* Ni2GeSi (space group Pmc21), shear strain of +0.75% between the [001] and [010] directions: LDA average DOS within approximately ±0.2 eV of the Fermi level 0.269 states/eV per atom, strain energy 0.297 meV per atom, shearing stress 1.035 GPa